DFT results

1. LuZnPO (R-3m), at 300 K: r2SCAN phononic part of the thermal conductivity for heat flow along the crystallographic a axis 7.4 W/(m K), b-axis lattice thermal conductivity 7.4 W/(m K), phonon thermal conductivity parallel to c 4.2 W/(m K)
2. barium tetratitanate (#59), at 300 kelvin: r2SCAN phononic part of the thermal conductivity for heat flow along the crystallographic a axis 3.5 W/(m K), b-axis lattice thermal conductivity 1.7 W/(m K), phonon thermal conductivity parallel to c 2.0 W/(m K) [expt.: thermal conductivity = 0.02 W/(cm K), or 2 W/(m K) (ceramic, 298 K)]
3. ThP2S6 (#84), at 300 kelvin: r²SCAN+rVV10 phononic part of the thermal conductivity for heat flow along the crystallographic a axis 1.7 W/(m K), b-axis lattice thermal conductivity 1.7 W/(m K), phonon thermal conductivity parallel to c 2.4 W/(m K)
4. K2Mg(SeO3)2 (#166), at 300 kelvin: r2SCAN lattice thermal conductivity 2.2 W/(m K), κL (isotopically pure) 2.2 W/(m K), lattice thermal conductivity at a grain size of 100 nm 1.9 W/(m K), thermal diffusivity of the lattice 0.98 mm²/s, volumetric heat capacity at constant volume 2.21 MJ/(m³ K), anharmonic linewidth/frequency (heat-capacity-weighted, %) 4.2
5. Ba2NiN2 (#139), at 300 kelvin: r2SCAN lattice thermal conductivity 3.7 W/(m K), κL (isotopically pure) 3.7 W/(m K), lattice thermal conductivity at a grain size of 100 nm 2.6 W/(m K), thermal diffusivity of the lattice 2.2 mm²/s, volumetric heat capacity at constant volume 1.69 MJ/(m³ K), anharmonic linewidth/frequency (heat-capacity-weighted, %) 4.0
6. CsBeCl3 (#12), at 300 kelvin: r²SCAN+rVV10 phononic part of the thermal conductivity for heat flow along the crystallographic a axis 0.58 W/(m K), b-axis lattice thermal conductivity 0.72 W/(m K), phonon thermal conductivity parallel to c 0.49 W/(m K)
7. AgZnAlF6 (#163), at 300 kelvin: r2SCAN phononic part of the thermal conductivity for heat flow along the crystallographic a axis 2.0 W/(m K), b-axis lattice thermal conductivity 2.0 W/(m K), phonon thermal conductivity parallel to c 0.98 W/(m K)
8. Y2Se2S (Cmcm), at 300 K: r2SCAN phononic part of the thermal conductivity for heat flow along the crystallographic a axis 3.4 W/(m K), b-axis lattice thermal conductivity 2.4 W/(m K), phonon thermal conductivity parallel to c 1.8 W/(m K)
9. Ru3IrO8 (#71), at 600 kelvin: r2SCAN phononic part of the thermal conductivity for heat flow along the crystallographic a axis 39 W/(m K), b-axis lattice thermal conductivity 25 W/(m K), phonon thermal conductivity parallel to c 22 W/(m K)
10. SrMo2O2(P2O7)2 (P21/c), at 300 K: r²SCAN+U lattice thermal conductivity 1.5 W/(m K), κL (isotopically pure) 1.5 W/(m K), lattice thermal conductivity at a grain size of 100 nm 1.4 W/(m K), thermal diffusivity of the lattice 0.73 mm²/s, volumetric heat capacity at constant volume 2.11 MJ/(m³ K), anharmonic linewidth/frequency (heat-capacity-weighted, %) 2.4
11. MgSn2O3 (Pnma), at 300 K: r2SCAN lattice thermal conductivity 4.0 W/(m K), κL (isotopically pure) 4.1 W/(m K), lattice thermal conductivity at a grain size of 100 nm 2.8 W/(m K), thermal diffusivity of the lattice 1.8 mm²/s, volumetric heat capacity at constant volume 2.18 MJ/(m³ K), anharmonic linewidth/frequency (heat-capacity-weighted, %) 3.0
12. MgFe2O4 (Fd-3m), at 600 K: r²SCAN+U lattice thermal conductivity 9.5 W/(m K), κL (isotopically pure) 9.5 W/(m K), lattice thermal conductivity at a grain size of 100 nm 5.8 W/(m K), thermal diffusivity of the lattice 2.7 mm²/s, volumetric heat capacity at constant volume 3.54 MJ/(m³ K), anharmonic linewidth/frequency (heat-capacity-weighted, %) 4.0
13. KYbS2 (#166), at 300 kelvin: r2SCAN phononic part of the thermal conductivity for heat flow along the crystallographic a axis 8.4 W/(m K), b-axis lattice thermal conductivity 8.4 W/(m K), phonon thermal conductivity parallel to c 3.1 W/(m K)
14. ordered Sn0.5Ge0.5O2 (#65), at 300 kelvin: r2SCAN lattice thermal conductivity 33 W/(m K), κL (isotopically pure) 35 W/(m K), lattice thermal conductivity at a grain size of 100 nm 19 W/(m K), thermal diffusivity of the lattice 12 mm²/s, volumetric heat capacity at constant volume 2.78 MJ/(m³ K), anharmonic linewidth/frequency (heat-capacity-weighted, %) 1.1
15. M'-europium orthotantalate, at 300 kelvin: r2SCAN phononic part of the thermal conductivity for heat flow along the crystallographic a axis 7.9 W/(m K), b-axis lattice thermal conductivity 5.7 W/(m K), phonon thermal conductivity parallel to c 8.5 W/(m K)
16. BaSnTeO6 (P-31c), at 600 K: r2SCAN phononic part of the thermal conductivity for heat flow along the crystallographic a axis 3.8 W/(m K), b-axis lattice thermal conductivity 3.8 W/(m K), phonon thermal conductivity parallel to c 1.8 W/(m K)